Calculated properties

optB88-vdW on rev-vdW-DF2 geometries gives an ordered monolayer of the carboxylic acid C5H10O2 (R-COOH → RCOO* + ½ H2, R = butyl) on (111) face of bare palladium (5.09 molecules per nm², 1 per cell) (remark: not checked against measurements; r2SCAN+rVV10's magnetism here may be an artefact) a grafting energy per molecule from the vapour onto the ungrafted surface (favourable when negative) of -0.77 eV.
HSE06 on r2SCAN geometries gives wurtzite CdSe (P63mc) with Ga on 2.78% of the Cd sites (4.9×10²⁰ cm⁻³) (periodic array of neutral dopants, at the undoped r2SCAN+rVV10 lattice, no spin-orbit coupling) (remark: this method missed its lab check) a Fermi energy referenced to the VBM of 2.525 eV, a blue shift of the absorption edge of 1.121 eV, an electron optical effective mass of 0.322 m₀ and a ħω_p of 1.45 eV.
DFT (PBEsol) gives a cluster of 5 Sn atoms on the bare RuO2(110) surface (lowest flat-lying form) (remark: the slab's magnetism may be an artefact) a closest Sn···Sn contact within the cluster of 2.94 Å, a nearest-neighbor distance to a surface O atom of 2.07 Å, a q_B(cluster) of 3.88 e, a net spin magnetization of the cluster by Hirshfeld partitioning of 0.0 μ_B and an adhesion energy from a single-point free-cluster reference at the supported geometry (positive if bound) of 9.82 eV.
HSE06 on r2SCAN geometries gives an O atom (bonded to 2 In, 1 Ga and 1 Zn; 2.92 Å from the defect) at interstitial H (charge -1; as a hydroxyl; nearest metals Zn at 2.4 Å, In at 2.5 Å, Zn at 2.7 Å, In at 2.8 Å and In at 3.0 Å) in amorphous indium gallium zinc oxide with an atomic ratio of In:Ga:Zn = 4:1:1 (remark: such values missed their lab check; a learned potential made the glass; it may ionize in a larger cell; metals trap two of the electrons, and in HSE06 such forms are almost never as stable as charge +1) a ¹⁷O quadrupole coupling constant (C_Q) of -2.65 MHz.
DFT (PBEsol) predicts that a 2-atom Ru cluster on bare GaN(10-10) (lowest form found, unreacted with the surface) (remark: the same calculation in r2SCAN+rVV10 missed its lab check; the intact adatom is only metastable) has an E_b/n relative to isolated adatoms (positive = attractive) of 1.20 eV and an energy cost of splitting off one atom as an isolated adatom of 2.41 eV.
r2SCAN meta-GGA predicts that Ta at the Cu/α-Al2O3 coincidence phase boundary, (111) plane of Cu against the Al-terminated (0001) plane of α-Al2O3 (most stable site, one solute atom per 0.72 nm², matched at 13:4 surface cells, rotated by 13.9°, Al2O3 strained by -4.2% and -4.2%) (remark: an idealized interface, with no sites tried inside the Al2O3) has a shortest Ta-O distance from the solute of 2.06 Å, a shortest Ta-Cu distance from the solute of 2.37 Å, a shortest Ta-Al distance from the solute of 2.80 Å, a Q_Bader(Ta solute) of 1.72 e, a local magnetic moment of the Ta solute from Hirshfeld analysis of 0.23 μ_B and a Ta solute Voronoi volume of 12.3 Å^3.
LAK on r2SCAN geometries gives an O atom (bonded to 2 Ga and 1 Zn; 3.47 Å from the defect) at an O vacancy holding one H (charge -1; as H on metal; the missing O was bonded to 1 In, 2 Ga and 1 Zn; nearest metals Zn at 1.6 Å, Ga at 2.0 Å, Ga at 2.1 Å, In at 2.5 Å and Ga at 2.9 Å) in amorphous indium gallium zinc oxide with an atomic ratio of In:Ga:Zn = 2:3:1 (remark: such values missed their lab check; a learned potential made the glass; it may ionize in a larger cell; metals trap two of the electrons, and in HSE06 such forms are almost never as stable as charge +1) a ¹⁷O quadrupole coupling constant (C_Q) of 4.34 MHz.
r2SCAN meta-GGA gives the titanium–beryllium complex (Ti_Al–Be_Al) in wurtzite aluminum nitride (P63mc, no. 186) (charge 0) an atoms-in-molecules (AIM) charge of one aluminum atom 3.7 Å from the defect's center of 2.40 e, an atoms-in-molecules (AIM) charge of one aluminum atom 4.0 Å from the defect's center of 2.40 e, a mean Bader charge on 2 Al atoms at 4.3 Å from the defect centre of 2.40 e, an atoms-in-molecules (AIM) charge of one nitrogen atom 4.3 Å from the defect's center of -2.39 e and a mean Bader charge on 2 Al atoms at 4.5 Å from the defect centre of 2.40 e.
DD-RSH-CAM gives Ta on Mg's site in Mg3CdTe4 (P-43m) (an ordered alloy) a ZPL position for hole capture by a center of charge 0 of 2.44 eV, a d_FC (hole capture, initial charge state 0) of 0.25 eV, an average phonon energy for hole capture in charge state 0 of 23 meV, a lower bound on the Huang–Rhys factor S for hole capture in charge state 0 of 10.8, a classical barrier for nonradiative hole capture in charge state 0 of 4.82 eV and a vertical emission energy for radiative hole capture by the 0 state of 2.19 eV.
one-shot HSE06 on r2SCAN+rVV10 orbitals and geometries gives a substrate-free HfO2 film 6 cation layers thick, cut parallel to the (010) plane of the non-polar Pbcn crystal (indexed on a 4.9 × 5.7 × 5.2 Å cell, with 1 H2O taken up on each face per 25 Å² cell) (remark: not checked against measurements; it may have no barrier to the lower form; sensitive to the arrangement of H; only metastable; the k-mesh can miss a band edge) an E_ea relative to the bulk conduction-band edge (mean of both sides) of 1.41 eV.
PBEsol ΔSCF on r2SCAN+rVV10 geometries predicts that a C atom (in C2H7NSi; bonded to 3 H and N; one of 2 alike) of the adsorbed product of the step N-SiH(NMe2)2* + H → N-SiH(NMe2)* + HNMe2 (earlier: SiH(NMe2)3 binds at N-H and loses NMe2 as HNMe2) on β-Si3N4 (0001) facet functionalized with NH2 at 6.0/nm² and NH at 6.0/nm² (coverage 0.67 per nm²) (remark: not checked against measurements; the product may have lower forms) has a ΔBE(C 1s) vs. C bonded to 3 H and N in SiH(NMe2)3(g) of -1.09 eV.
rev-vdW-DF2 with HSE06 band edges predicts that cobalt on the boron site in Al7BN8 (Cm, no. 8) (an ordered alloy, with the pure elements as reservoirs) (remark: not checked against measurements) has a formation energy (E_F = E_g/2) of 2.17 eV and a ground-state defect charge for E_F − E_V = E_g/2 of -1 e.
r2SCAN on r2SCAN+rVV10 geometries predicts that a surface O atom (bonded to 2 Ta, and to Al of the adsorbate; 2.5 Å below the adsorbate-free surface's top heavy atom) beside the adsorbed product of the step O-H* + O-AlEt2* → (O)2AlEt* + C2H6 (earlier: AlEt3 monomer binds at O-H and loses Et as C2H6) on amorphous Ta2O5 with 4.7 OH per nm² (coverage 0.79 per nm²) (remark: one small patch, and a learned potential made the glass; the surface is metastable, as it has a lower form; the product may have lower forms) has a net Bader charge of the oxygen atom in the ground state of -1.31 e and an O Bader charge (core-hole state, incl. hole charge) of -0.79 e.
RPBE on r2SCAN geometries gives sodium diffusing by the vacancy mechanism in ditantalum nitride (P-31m, no. 162) (on Ta's site, paired with a vacancy of Ta) (remark: the same calculation in r2SCAN missed its lab check) a diffusion activation energy at constant vacancy concentration of 3.58 eV.
r2SCAN+rVV10//rev-vdW-DF2 gives the breakup of surface-bound HCOOH into adsorbed HCO and OH fragments on the (110) face of molybdenum already carrying 3.6 PF3 per square nanometer (1.12 nm² cell) (remark: the same calculation in rev-vdW-DF2 missed its lab check on clean surfaces' barriers) an E_TS − E_IS, with the adsorbed reactant as initial state of 0.35 eV, a reverse activation barrier from the separately adsorbed products of 1.89 eV and a ΔE_TS relative to the clean surface (gas-phase reference for both) of -0.09 eV.
HSE06 hybrid DFT predicts that the oxygen–aluminum complex (O_i–Al_La) in hexagonal lanthanum oxide (charge +1, spin 1/2, about C1 symmetry, nucleus: La with 8 O at 2.31 to 2.97 Å, 2.97 Å from the atom with the most spin) (remark: the isotropic part lacks core polarization) has an A_iso(¹³⁹La) of -12.1 MHz and a b(¹³⁹La) (A∥ = a_iso + 2b) of -1.84 MHz.
HSE06 on r2SCAN geometries gives interstitial Co in amorphous ZrSiO4 (mean over cells' lowest sites) (remark: not checked against measurements; a learned potential made the glass) a (3+/2+) defect level above the top of the valence band of 0.78 eV and a (2+/+) defect level above the top of the valence band of 3.82 eV.
r2SCAN+rVV10 on r2SCAN geometries predicts that the recoil ejection of GeCl from the surface of initially clean Ge(100)-p(2×2) (asymmetric dimers) with 6.3 Cl/nm² added (kick along the outward normal to the group GeCl as a whole, which has 3 Ge-Ge bonds to the surface and whose Ge lies 2.03 Å below the highest atom, 1.28 nm² cell at 0 K) (remark: the same calculation in r2SCAN missed its lab check on differences between elements' cohesive energies) has a frozen-geometry removal energy E_rem of neutral GeCl of 5.09 eV.
r2SCAN ΔSCF on r2SCAN+rVV10 geometries gives a Zn atom (in C2H5Zn; bonded to C, and to 3 Co of the surface) of the adsorbed product of the step ZnEt2 → ZnEt* + Et* on bare Co(0001) (coverage 1.19 per nm²) (remark: not checked against measurements; the product may have lower forms) a work-function-corrected Zn 2p3/2 core-level shift relative to Zn bonded to 2 C in gaseous ZnEt2 (adsorbate-free surface Φ added) of -2.22 eV, an initial-state part of the Zn 2p3/2 shift (relative to Zn bonded to 2 C in gaseous ZnEt2, after adding the adsorbate-free surface's work function) of 0.83 eV and a final-state (screening) part of the Zn 2p3/2 shift (relative to Zn bonded to 2 C in gaseous ZnEt2, after adding the adsorbate-free surface's work function) of -3.05 eV.
ωB97M-V/C-PCM//B3LYP-D4 gives aqueous-phase Si–N bond breaking by HF in silicon nitride modeled by the Si(NHSiH3)2(NH2)-NHSiH3 cluster (3 further explicit waters, etchant at 1 mol/L, associative path) (remark: this method missed its lab check; probably overstates the barrier, as another protonated group would leave first; ωB97M-V's Si-N barriers are far below those from measured etch rates) a Gibbs energy of activation at 25 °C taken as the largest increase from the reactants or any preceding minimum of 79.1 kJ mol⁻¹ and a decadic logarithm of the Eyring–Polanyi rate per bond in s⁻¹ at 25 °C with etchant at 1 mol dm⁻³ of -1.1.
optB88-vdW on rev-vdW-DF2 geometries gives an ordered monolayer of the carboxylic acid C12H22O2 (R-COOH → RCOO* + ½ H2, R = undec-10-enyl) on bare (100)-oriented TiN surface (4.48 molecules per nm², 2 per cell) (remark: not checked against measurements) a grafting energy per molecule from the vapour onto the ungrafted surface (favourable when negative) of -3.67 eV.
HSE06 hybrid DFT predicts that the aluminum–aluminum complex (Al_Zr–Al_Zr) in HZO (Pc, no. 7) (polar orthorhombic phase, Hf and Zr in alternate (001) planes, charge -1, spin 1/2, about C1 symmetry, nucleus: Al with 6 O at 1.87 to 2.04 Å, part of the defect, 1.87 Å from the atom with the most spin) (remark: this charge is never the stable one) has a ²⁷Al quadrupolar coupling constant of -5.44 MHz, an EFG asymmetry parameter η of 0.66, a spin-up minus spin-down electron count in the atom's Voronoi cell of -0.009 electrons, a PAW-sphere s spin population of the atom of -0.003 electrons, a site-projected net spin of p character (PAW sphere) of -0.005 electrons and a d-projected spin magnetization within the atom's PAW sphere of -0.001 electrons.
HSE06 on r2SCAN geometries predicts that an O atom (bonded to 1 In, 1 Ga and 1 Zn; 3.22 Å from the defect) at an O vacancy with one H 2.1 Å away (charge -1; as H on metal; the missing O was bonded to 1 Ga and 3 Zn; the metals nearest to the vacant site are Ga at 1.7 Å, Zn at 1.8 Å, Zn at 2.0 Å, Zn at 2.6 Å and Zn at 2.7 Å) in amorphous InGaZnO4 generated with a cooling rate of 270 K/ps (remark: such values missed their lab check; a learned potential made the glass; it may ionize in a larger cell; metals trap two of the electrons, and in HSE06 such forms are almost never as stable as charge +1; includes a lasting rearrangement of the glass) has a ¹⁷O quadrupole coupling constant (C_Q) of 4.40 MHz.
r2SCAN+rVV10 predicts that the Pt(111)/Pca2_1-Hf0.5Zr0.5O2(111)/Pt(111) junction in short circuit (6 cation planes thick, ordered alloy, fcc Pt strained to fit the film, abrupt single-domain model, polarization counted from cubic fluorite, with Si in place of all the outermost cations at its top interface, polarized away from the top interface) (remark: not checked against measurements; an electrode reconstructed; rough, as the potential in the film isn't linear; the film became distorted at an interface) has a mid-film electric displacement of 13.2 μC cm⁻².